First-principles data

1. heavily Zn-doped 4H-SiC (P6_3mc) with 2.78% substitution on the C sublattice (1.3×10²¹ cm⁻³), periodic array of neutral dopants, site beside 4 Si (hexagonal), at the undoped r2SCAN lattice, a competing form, moved to the site beside 4 Si (quasi-cubic), site symmetry 3m: r2SCAN (remark: not checked against measurements) ΔE relative to the most stable form with 3m site symmetry 0.04 eV, average first-shell distance around zinc 2.142 Å, shortest distance from Zn to an atom in its first coordination shell 2.115 Å, length of the longest bond between zinc and its nearest neighbours 2.151 Å, Zn displacement from the substitutional site 0.07 Å, total magnetization per dopant atom 0.20 Bohr magnetons
2. heavily Cd-doped 4H-SiC (P6_3mc) with 2.78% substitution on the Si sublattice (1.3×10²¹ cm⁻³), periodic array of neutral dopants, site beside 4 C (hexagonal), at the undoped r2SCAN lattice, a competing form, moved to the site beside 4 C (quasi-cubic), site symmetry 3m: r2SCAN (remark: not checked against measurements) ΔE relative to the most stable form with 3m site symmetry 0.02 eV, average first-shell distance around cadmium 2.157 Å, shortest distance from Cd to an atom in its first coordination shell 2.153 Å, length of the longest bond between cadmium and its nearest neighbours 2.158 Å, Cd displacement from the substitutional site 0.02 Å, total magnetization per dopant atom 1.99 Bohr magnetons
3. F-43m AlP host with germanium incorporated at 1.56% of the phosphorus lattice positions (3.8×10²⁰ cm⁻³), periodic array of neutral dopants, at the undoped r2SCAN lattice, a competing form, site symmetry -43m: r2SCAN (remark: not checked against measurements) ΔE relative to the most stable form with 3m site symmetry 0.03 eV, average first-shell distance around germanium 2.441 Å, Ge displacement from the substitutional site 0.00 Å, total magnetization per dopant atom 0.98 Bohr magnetons
4. 4H-SiC (P63mc) with Mg on 6.25% of the Si sites (3.0×10²¹ cm⁻³), periodic array of neutral dopants, site beside 4 C (quasi-cubic), at the undoped r2SCAN lattice, a competing form, moved to the site beside 4 C (hexagonal), site symmetry 3m: r2SCAN (remark: not checked against measurements) ΔE relative to the most stable form with 3m site symmetry 0.08 eV, average first-shell distance around magnesium 2.080 Å, shortest distance from Mg to an atom in its first coordination shell 2.063 Å, length of the longest bond between magnesium and its nearest neighbours 2.086 Å, Mg displacement from the substitutional site 0.02 Å, total magnetization per dopant atom 1.99 Bohr magnetons